Simulation summary

Within DFT-PBEsol, a 2D slab of H₂Al₂S₃O (remark: doubtful: the cell and its end members may not have kept one structure) is found to have an E_mix (reference: HAlO₂ and HAlS₂ sheets of the same type) of 124.3 meV per atom.